Simulation summary

Co5AgPd [P21/m] by DFT (LDA) (remark: doubtful: it includes the strain energy of another functional's geometry) → mixing enthalpy with respect to R-3m Co5Pd2 and R-3m Co5Ag2 7.345 meV per atom